First-principles data

| Crystal | Space group | Case | Theory | Remark | Result | experiment |
|---|---|---|---|---|---|---|
| Ti2FeCo9 | P4/mmm, No. 123 | - | r2SCAN | doubtful | c13 185.2 GPa; c33 240.1 GPa; c44 140.1 GPa; maximum atom-resolved spin moment 3.015 μB; ν (Hill average) 0.335; polycrystalline longitudinal sound velocity 5.985 km s⁻¹ | - |
| CoFe | P-3m1, No. 164 | - | PBEsol | - | c13 118.5 GPa; c33 430.8 GPa; c44 97.19 GPa; maximum atom-resolved spin moment 2.707 μB; ν (Hill average) 0.290; polycrystalline longitudinal sound velocity 6.536 km s⁻¹ | CoFe (Pm-3m): ordered moment = 2.9 μB (for Fe) |
| NbCo2Al | P4/mmm, No. 123 | - | PBEsol | - | c13 159.7 GPa; c33 316.9 GPa; c44 124.8 GPa; ν (Hill average) 0.295; polycrystalline longitudinal sound velocity 6.603 km s⁻¹; S-wave velocity of the polycrystalline material 3.563 km s⁻¹ | - |
| Ca2MgO3 | P-3m1, No. 164 | - | PBEsol | - | c13 67.67 GPa; c33 252.7 GPa; c44 86.20 GPa; ν (Hill average) 0.235; polycrystalline longitudinal sound velocity 8.209 km s⁻¹; S-wave velocity of the polycrystalline material 4.830 km s⁻¹ | - |
| Lu2SiSe | R-3m, No. 166 | - | PBEsol | - | c13 52.06 GPa; c33 128.6 GPa; c44 69.21 GPa; ν (Hill average) 0.246; polycrystalline longitudinal sound velocity 3.966 km s⁻¹; S-wave velocity of the polycrystalline material 2.301 km s⁻¹ | - |
| AgNi3Cu2 | P-3m1 | on the lattice of CoNi3Cu2 | PBEsol | - | c13 183.7 GPa; c33 469.2 GPa; c44 74.33 GPa; maximum atom-resolved spin moment 0.169 μB; ν (Hill average) 0.350; polycrystalline longitudinal sound velocity 6.197 km s⁻¹ | - |
| ScSbSeTe2 | R3m, No. 160 | - | rVV10 | - | c13 22.02 GPa; c33 55.55 GPa; c44 21.27 GPa; ν (Hill average) 0.257 | - |
| MgIrF6 | R-3, No. 148 | - | PBEsol | - | c13 23.50 GPa; c33 74.60 GPa; c44 39.83 GPa; maximum atom-resolved spin moment 0.548 μB; ν (Hill average) 0.116; polycrystalline longitudinal sound velocity 3.277 km s⁻¹ | - |